Computed values

harmonic transition-state theory on optB88-vdW//rev-vdW-DF2 predicts that dissociation of adsorbed Si3H8 into SiH3SiHSiH3* and H* on Ni-terminated δ-Ni2Si(100) (lattice parameters b < a < c) bearing 13.4 Si atoms per nm² (periodic surface cell of 1.05 square nanometres) (remark: the same calculation in rev-vdW-DF2 missed its lab check on clean surfaces' barriers; the surface itself rearranges) has a common logarithm of the rate constant of the back reaction in s⁻¹ per site, at 300 °C and unit coverages of -2.8.

r2SCAN gives an In atom (bonded to 5 O; 3.65 Å from the defect) at interstitial H (charge +1; as a hydroxyl; nearest metals In at 2.8 Å, Zn at 2.8 Å, In at 2.9 Å, Ga at 3.4 Å and In at 3.7 Å) in amorphous In-Ga-Zn oxide (In:Ga:Zn = 10:1:1) (remark: not checked against measurements; a learned potential made the glass; includes a lasting rearrangement of the glass; without the cell's charged background, about 0.2 eV higher per unit of positive charge; with the core hole its sign may differ) an initial-state In 1s core-level shift (CLS) from the mean In binding energy in the defect-free film of -0.35 eV and a change in the atom's initial-state In 1s binding energy on introducing the defect of -0.09 eV.

ωB97M-V//ωB97X-D3(BJ) predicts that gaseous Cr(CO)4(NMe3) (name: tetracarbonyl(trimethylamine)chromium) (remark: a ground state's spin is unsure) has a positive-ion energy change on relaxing from the neutral's geometry of -0.61 eV.

RPBE//r2SCAN+rVV10 predicts that the ligand transfer O* + BBr3 → O-BBr2* + Br*, which hands Br to a top Hf atom (originally bonded to 6 O) on m-HfO2(-111), clean surface (in-plane supercell area: 1.31 nm2) (remark: not checked against measurements; a higher saddle may lie on the way; the saddle covers only a later part of the step) has an energy of the TS referenced to the separated reactants of -1.23 eV.